Simulation summary

Within transition-state theory on HSE06-D3(BJ)//r2SCAN+rVV10, trichloro(cyclopentadienyl)hafnium adsorbed on a-Si₃N₄ surface bearing 4.3 NH₂ groups and 4.3 NH groups per nm² (1.16 nm² cell, gas at 10 Pa) (remark: not checked against measurements; one patch of a glass that a learned potential made; the slab has a lower form) is found to have a log10 θ_eq of the intact molecule at 250 °C, neglecting reactions of -0.6.
Within transition-state theory on ωB97M-V//r2SCAN+rVV10, HfCl4 adsorbed on a full inhibitor layer of butylphosphonic acid (bound by BuPO3H2 + OH* → PC4H10O3* + H2O; 4.5 per nm²), less one molecule per cell, on hydroxylated monoclinic ZrO2(-111), with 4.5 bridging OH per nm² (1.33 nm² cell, gas at 10 Pa) (remark: not checked against measurements; a better pose may have been missed; the reference layer relaxed to a lower form; with estimated vibrations) is found to have a log10 θ_eq of the intact molecule at 250 °C, neglecting reactions of -8.5.
Mo(CO)6 adsorbed on a full inhibitor layer of 1,3-dimethylimidazol-2-ylidene (bound by IMe → C5H7N2* + ½ H2; 3.4 per nm²) on bare W(110) (1.48 nm² cell, gas at 10 Pa) was studied in transition-state theory on r2SCAN+rVV10 (remark: not checked against measurements; with estimated vibrations), where its log10 θ_eq of the intact molecule at 250 °C, neglecting reactions equals -8.1.
H2 adsorbed on amorphous Al2O3 with 7.2 OH per nm², carrying the product of Mo(cht)(CO)3 → Mo(cht)(CO)2* + CO (1.11 nm² cell, gas at 10 Pa) was studied in transition-state theory on HSE06-D3(BJ)//r2SCAN+rVV10 (remark: not checked against measurements; one patch of a glass that a learned potential made; the slab has a lower form), where its log10 θ_eq of the intact molecule at 250 °C, neglecting reactions equals -7.5.
Tricarbonyl(trimethylenemethane)ruthenium adsorbed on a full inhibitor layer of ethanol (bound by EtOH → C2H5O* + ½ H2; 6.7 per nm²) on bare TiN(100) (1.78 nm² cell, gas at 10 Pa) was studied in transition-state theory on r2SCAN+rVV10 (remark: not checked against measurements; its electronic state is in doubt; with estimated vibrations), where its log10 θ_eq of the intact molecule at 250 °C, neglecting reactions equals -10.5.
Within transition-state theory on r2SCAN+rVV10, MoCl5 adsorbed on a full inhibitor layer of aniline (bound by aniline + OH* → C6H6N* + H2O; 3.6 per nm²) on wurtzite-structure (B4) CoO(0001) with 5.7 bridging OH per nm², standing in for the native oxide of cobalt (1.40 nm² cell, gas at 10 Pa) (remark: not checked against measurements; it binds more strongly between the inhibitors; the adsorbed precursor is ionized, so this holds only at about one per cell; with estimated vibrations) is found to have a log10 θ_eq of the intact molecule at 400 °C, neglecting reactions of -0.1.
SiH3Cl adsorbed on amorphous SiO2 with 4.1 OH per nm² (1.45 nm² cell, gas at 10 Pa) was studied in transition-state theory on rev-vdW-DF2//r2SCAN+rVV10 (remark: not checked against measurements; one patch of a glass that a learned potential made; the slab has a lower form), where its log10 θ_eq of the intact molecule at 250 °C, neglecting reactions equals -6.8.
Within transition-state theory on rev-vdW-DF2//r2SCAN+rVV10, RuO4 adsorbed on a full inhibitor layer of benzenethiol (bound by PhSH → C6H5S* + ½ H2; 5.4 per nm²), less one molecule per cell, on clean Cu(111) (1.48 nm² cell, gas at 10 Pa) (remark: not checked against measurements; it binds more strongly between the inhibitors; the adsorbed precursor is ionized, so this holds only at about one per cell; with estimated vibrations) is found to have a log10 θ_eq of the intact molecule at 250 °C, neglecting reactions of -5.5.
(cyclopentadienyl)trimethoxohafnium adsorbed on amorphous TiO2 with 4.1 OH per nm² (1.46 nm² cell, gas at 10 Pa) was studied in transition-state theory on optB88-vdW//r2SCAN+rVV10 (remark: not checked against measurements; one patch of a glass that a learned potential made), where its log10 θ_eq of the intact molecule at 250 °C, neglecting reactions equals -0.2.
MoF6 adsorbed on Ru(0001)-(2×2)-O (0.25 ML, hcp sites) (1.01 nm² cell, gas at 10 Pa) was studied in transition-state theory on optB88-vdW//r2SCAN+rVV10 (remark: not checked against measurements), where its log10 θ_eq of the intact molecule at 250 °C, neglecting reactions equals -5.7.
Within transition-state theory on ωB97M-V//r2SCAN+rVV10, MoOF4 adsorbed on non-crystalline Ta₂O₅ with 4.7 surface OH groups per square nanometer (1.27 nm² cell, gas at 10 Pa) (remark: not checked against measurements; includes a surface proton's move; one patch of a glass that a learned potential made; the slab has a lower form) is found to have a log10 θ_eq of the intact molecule at 250 °C, neglecting reactions of 0.0.
Within transition-state theory on rev-vdW-DF2//r2SCAN+rVV10, Mo(CO)6 adsorbed on a full inhibitor layer of trimethoxy(phenyl)silane (bound by SiPh(OMe)3 → SiC9H13O3* + ½ H2; 1.3 per nm²) on clean Mo(110) (1.54 nm² cell, gas at 10 Pa) (remark: not checked against measurements; with estimated vibrations) is found to have a log10 θ_eq of the intact molecule at 250 °C, neglecting reactions of -9.6.
Bis(ethylcyclopentadienyl)ruthenium adsorbed on a full inhibitor layer of bis(dimethylamino)dimethylsilane (bound by SiMe2(NMe2)2 + H* → SiC4H12N* + C2H7N; 1.7 per nm²) on non-crystalline HfO₂ with 6.7 surface OH groups per square nanometer (1.19 nm² cell, gas at 10 Pa) was studied in transition-state theory on optB88-vdW//r2SCAN+rVV10 (remark: not checked against measurements; one patch of a glass that a learned potential made; with estimated vibrations), where its log10 θ_eq of the intact molecule at 250 °C, neglecting reactions equals -5.5.
Within transition-state theory on optB88-vdW//r2SCAN+rVV10, HfCl4 adsorbed on a full inhibitor layer of trimethoxy(propyl)silane (bound by Si(nPr)(OMe)3 → SiC6H15O3* + ½ H2; 1.8 per nm²) on clean Pt(111) (1.67 nm² cell, gas at 10 Pa) (remark: not checked against measurements; with estimated vibrations) is found to have a log10 θ_eq of the intact molecule at 250 °C, neglecting reactions of -0.2.